Simulation summary

r2SCAN+rVV10 gives antimony telluride in R-3m, No. 166 (tetradymite structure, uniaxial tension along [0001], other stresses relaxed) an E_strain at tensile strain ε = 12.5% of 23.8 meV atom⁻¹ and an E_strain at tensile strain ε = 15% of 29.8 meV atom⁻¹.
r2SCAN meta-GGA gives a periodically ordered alloy containing 1 Se_Si per 16 Si lattice sites in silicon in Fd-3m, No. 227 (R3m Si15Se cell, zero net charge, [111] tensile loading, transverse and shear stresses relaxed) (remark: the cell distorts with no load, and only one orientation of that was followed; a metastable form, as the cell has a lower one with no load) an E_strain at tensile strain ε = 1% of 1.0 meV atom⁻¹, an E_strain at tensile strain ε = 2.5% of 6.1 meV atom⁻¹, an E_strain at tensile strain ε = 5% of 23.6 meV atom⁻¹, an E_strain at tensile strain ε = 7.5% of 51.6 meV atom⁻¹, an E_strain at tensile strain ε = 10% of 88.4 meV atom⁻¹ and an E_strain at tensile strain ε = 12.5% of 132.2 meV atom⁻¹.
r2SCAN meta-GGA gives CdTe in F-43m (in shear on (110) along [1-10], other stresses relaxed) an E_strain at shear strain γ = 1.4% of 0.2 meV atom⁻¹, an E_strain at shear strain γ = 3.5% of 1.1 meV atom⁻¹, an E_strain at shear strain γ = 7% of 4.5 meV atom⁻¹, an E_strain at shear strain γ = 10.5% of 10.1 meV atom⁻¹, an E_strain at shear strain γ = 14% of 17.7 meV atom⁻¹ and an E_strain at shear strain γ = 17.5% of 27.2 meV atom⁻¹.
r2SCAN meta-GGA gives titanium disilicide in Cmcm, No. 63 (C49 structure with a < c < b, stretched along [010] under uniaxial stress) an E_strain at tensile strain ε = 15% of 129.6 meV atom⁻¹, an E_strain at tensile strain ε = 17.5% of 169.1 meV atom⁻¹, an E_strain at tensile strain ε = 20% of 211.6 meV atom⁻¹, an E_strain at tensile strain ε = 22.5% of 256.5 meV atom⁻¹, an E_strain at tensile strain ε = 23.8% of 279.9 meV atom⁻¹ and an E_strain at tensile strain ε = 25% of 302.0 meV atom⁻¹.
r2SCAN meta-GGA predicts that gallium oxide in R-3c, No. 167 (α-Al2O3 structure type, shear plane (0001), shear direction [1-100], other σ_ij = 0) has an E_strain at shear strain γ = 15.8% of 52.1 meV atom⁻¹, an E_strain at shear strain γ = 17.5% of 61.8 meV atom⁻¹, an E_strain at shear strain γ = 21% of 81.1 meV atom⁻¹, an E_strain at shear strain γ = 24.5% of 100.4 meV atom⁻¹ and an E_strain at shear strain γ = 28% of 119.4 meV atom⁻¹.
r2SCAN meta-GGA gives Al3Pd2 in P-3m1, No. 164 (D513, tensile strain along [10-10], remaining stresses relaxed) an E_strain at tensile strain ε = 15% of 134.1 meV atom⁻¹, an E_strain at tensile strain ε = 17.5% of 168.7 meV atom⁻¹, an E_strain at tensile strain ε = 20% of 203.5 meV atom⁻¹, an E_strain at tensile strain ε = 22.5% of 237.8 meV atom⁻¹ and an E_strain at tensile strain ε = 25% of 271.2 meV atom⁻¹.
r2SCAN meta-GGA gives BaSnO3 in Pm-3m (cubic perovskite structure, in tension along [100], other stresses relaxed) (remark: past the first instability in r2SCAN) an E_strain at tensile strain ε = 22.5% of 274.8 meV atom⁻¹, an E_strain at tensile strain ε = 25% of 316.3 meV atom⁻¹, an E_strain at tensile strain ε = 27.5% of 357.2 meV atom⁻¹ and an E_strain at tensile strain ε = 30% of 397.1 meV atom⁻¹.
r2SCAN meta-GGA gives Ag3Sn in Pmmn (D0a structure, axes b < c < a, in shear on (001) along [010], other stresses relaxed) an E_strain at shear strain γ = 13.1% of 24.7 meV atom⁻¹ and an E_strain at shear strain γ = 14% of 27.1 meV atom⁻¹.
r2SCAN meta-GGA predicts that cobalt aluminide in Pm-3m, No. 221 (under (001)[100] shear, all other stress components relaxed) (remark: run without spin, though a magnetic state lies lower at the highest stress) has an E_strain at shear strain γ = 1.4% of 1.1 meV atom⁻¹, an E_strain at shear strain γ = 3.5% of 7.0 meV atom⁻¹, an E_strain at shear strain γ = 7% of 28.0 meV atom⁻¹, an E_strain at shear strain γ = 10.5% of 62.4 meV atom⁻¹, an E_strain at shear strain γ = 14% of 109.0 meV atom⁻¹ and an E_strain at shear strain γ = 17.5% of 166.6 meV atom⁻¹.
r2SCAN+rVV10 predicts that SnS2 in P-3m1 (1T polytype, in tension along [2-1-10], other stresses relaxed) has an E_strain at tensile strain ε = 15% of 127.7 meV atom⁻¹.